formula & space group & system & method & remark & result \\
\hline
amorphous phase of In-Ga-Zn-O with 10:1:1 cation stoichiometry & - & O atom (bonded to 2 In and 1 Zn at 1.90 to 2.12 Å), pristine, quenched model 1 & HSE06 on r2SCAN geometries & such values missed their lab check; a learned potential made the glass & C_Q(¹⁷O) -4.26 MHz \\
wet-etch step in which aqueous HF$_{2}$⁻ cleaves the Ge-H bond of the Ge cluster model Ge(GeH$_{3}$)(OH)$_{2}$-H & - & extra explicit waters: 3, etchant: 1 M, mechanism: associative & LC-ωPBE-D3(BJ)/SMD//B3LYP-D4 & this method missed its lab check; ωB97M-V's barriers for Ge and SiGe are far above those from measured etch rates & activation free energy at 25 °C (largest rise from the reactants or any earlier minimum) 122.4 kJ mol⁻¹; lg(k/s⁻¹) per bond from Eyring theory at 25 °C and c(etchant) = 1 mol/L -8.6 \\
gaseous MoO2F2 & - & - & PBE0-D3(BJ) & - & dipole moment 0.89 D; highest occupied molecular orbital (HOMO) energy -10.11 eV; calculated E$_{LUMO}$ − E$_{HOMO}$ 6.83 eV; zero-point vibrational energy 29.4 kJ mol⁻¹; S° at T = 298 K 315 J/(mol K); harmonic ν̃ of the most intense IR band 1050 cm-1 \\
gas-phase dissociative ionization e⁻ + GaH2(NMe3) → GaH(NMe3) + H⁺ + 2 e⁻ & - & - & PBE0-D3(BJ)//ωB97X-D3(BJ) & not checked against measurements & 0 K thermochemical limit for the reaction 15.61 eV \\
hydroxylated m-ZrO$_{2}$(-111) (4.5 bridging OH nm⁻²) & - & reaction O-H* + O-HfCl3* → (O)2HfCl2* + HCl (later ligand exchange; following O-H* + HfCl4 → O-HfCl3* + HCl; the grafted Hf is bonded to two O and one OH of the surface), surface supercell of 1.33 nm² & transition-state theory on r2SCAN+rVV10 & this method missed its lab check on barriers; the products lie above the transition state; the saddle may be that of another motion & base-10 logarithm of the barrier-crossing rate constant in s⁻¹ at 100 °C -7.2; base-10 logarithm of the barrier-crossing rate constant in s⁻¹ at 200 °C -2.8; base-10 logarithm of the barrier-crossing rate constant in s⁻¹ at 300 °C 0.1; base-10 logarithm of the barrier-crossing rate constant in s⁻¹ at 400 °C 2.1 \\
polar orthorhombic ZrO$_{2}$ whose cation sites are 6.25% Al and 3.12% Ge, with 1.56% of the O sites vacant to compensate & - & no applied stress, random alloy modelled by one Zr$_{29}$Al$_{2}$GeO$_{63}$ SQS, single-domain, axis convention: 1 the longest axis, 3 parallel to P on the fluorite-referenced branch & PBEsol & not checked against measurements; the polar phase is strongly distorted & stiffness coefficient C44 63 GPa; stiffness coefficient C55 29 GPa; stiffness coefficient C66 78 GPa \\
ferroelectric orthorhombic (Pca2_1) HfO$_{2}$ with 1.56% uncompensated oxygen vacancies (per O site) & - & (001)-oriented film, -2% biaxial strain, Hf$_{32}$O$_{63}$ supercell & r2SCAN+rVV10 & - & Z*(Hf), mean 5.18 e; Z*(O), mean -2.63 e \\
α-PbO$_{2}$-type TiO$_{2}$ with 2 Er substituted for Ti and 1 O vacancy per 12 formula units & - & most favorable arrangement found, no external stress & PBEsol & the same calculation in r2SCAN+rVV10 missed its lab check; the rutile cell can't hold a distortion that may lower it; the α-PbO2-type cell is partly reconstructed; these methods wrongly put other TiO2 phases below rutile; the α-PbO2-type cell's phonons weren't tested & total energy with respect to the rutile phase -66.9 meV per formula unit \\
gaseous Mo(OMe) & - & name: methoxomolybdenum & PBE0-D3(BJ)//ωB97X-D3(BJ) & not checked against measurements & vertical ionization energy 7.37 eV; adiabatic ionisation energy 7.17 eV; EA_v 0.44 eV; adiabatic electron affinity 0.50 eV; vertical detachment energy (VDE) of the anion 0.51 eV \\
cubic aluminum (Al) & Fm-3m & B_i-N_i defect pair, supercell of 108 sites, d(B–N) = 1.52 Å, 3 host neighbors in common, CN(B–Al) = 6, CN(N–Al) = 4 & PBEsol on rescaled r2SCAN geometries & not checked against measurements; takes r2SCAN's k-mesh correction, which is too large for this functional & binding energy (positive for attraction) -0.330 eV \\
the gas-phase reaction Ir(EtCp)(chd) → Ir(EtCp) + chd & - & chd: 1,3-cyclohexadiene & a collision-limit estimate on r2SCAN-D4//PBE0-D3(BJ) with Lindemann falloff & not checked against measurements; the products need a change of spin & log10 of the upper limit to the rate constant in s⁻¹ at 300 °C in 100 Pa of N$_{2}$ -19.3 \\
the aqueous oxidation of the Ge-H bond of Ge(GeH3)3-H (a cluster model of germanium) by peracetic acid & - & 3 further explicit waters, etchant at 1 mol/L, one-step oxidation & LC-ωPBE-D3(BJ)/SMD//B3LYP-D4 & this method missed its lab check & ΔG of the reactant complex vs. separated reactants (25 °C) 15.5 kJ mol⁻¹; Gibbs free energy of the transition state (Ge–O and H–O formation, Ge–H and O–O cleavage) relative to the separated reactants at 25 °C 135.0 kJ mol⁻¹; ΔG(separated reactants → product complex) at 25 °C -343.4 kJ mol⁻¹ \\
EtSH adsorbed on hydroxylated anatase TiO2(001), with 4.7 terminal OH per nm² & - & coverage 0.78 per nm², intact & rev-vdW-DF2//r2SCAN+rVV10 & not checked against measurements; the real surface's reconstruction is left out & E$_{ad}$ (negative values indicate attraction to the surface) -0.56 eV \\
splitting of surface-bound HCl into adsorbed chlorine and hydrogen atoms on Si-terminated TaSi$_{2}$(10-12) & - & - & optB88-vdW//rev-vdW-DF2 & the same calculation in rev-vdW-DF2 missed its lab check & E$_{a}$ from the adsorbed reactant 0.12 eV; apparent activation barrier, referenced to the gas-phase reactant -0.16 eV \\
isolated neutral Co–Ru diatomic system & - & lowest unrestricted SCF solution located & scalar-relativistic Hartree-Fock & unlike r2SCAN's & net unpaired electron count at an internuclear distance of 1.4 Å 3; net unpaired electron count at an internuclear distance of 1.6 Å 5; net unpaired electron count at an internuclear distance of 1.8 Å 7; net unpaired electron count at an internuclear distance of 2 Å 7 \\
mono-H-terminated Si(100)-(2×1) (one H bonded to each dimer atom) & - & etch step F2(g) → F (on a further Si) + F (on the site's own Si and its neighbour Si), with the surface's Si-Si parted (the first reaction of F2 near the Si-H end group's bond of (*Si)2(*SiH)SiH), cell area 1.18 nm² & RPBE//r2SCAN+rVV10 & not checked against measurements & reaction energy ΔE$_{r}$ from the isolated reactants to the product -5.02 eV \\